HSE06 gives Ru3Zr2Si [P-3m1] (remark: doubtful: it includes the strain energy of another functional's geometry) a mixing enthalpy with respect to Pm$\bar{3}$m RuSi and Pm$\bar{3}$m RuZr of -53.60 meV/atom.